Computed values

crystal  symmetry  method  result
Li2NbS4Tl  I-42m  DFT (r2SCAN)  mean Bader charge (Li) 0.90 e; mean Bader charge (Tl) 0.66 e; mean Bader charge (Nb) 1.97 e; mean Bader charge (S) -1.11 e
NiPt5Se12  C2/m  r²SCAN+rVV10  mean Bader charge (Ni) 0.52 e; mean Bader charge (Pt) 0.17 e; mean Bader charge (Se) -0.11 e